DFT results

Task: estimate the r²SCAN+rVV10 result for a surface Si atom (bonded to 3 N, and to F of the adsorbate; 0.4 Å below the adsorbate-free surface's top heavy atom) beside intact adsorbed CF4 on bare β-Si3N4(0001) (coverage 0.67 per nm²) (remark: the surface is metastable, as it has a lower form; at best metastable, as a reacted form is lower).
Answer: length of the shortest silicon–nitrogen bond 1.60 Å, longest Si-N bond distance 1.76 Å and surface–adsorbate Si–F bond length 1.96 Å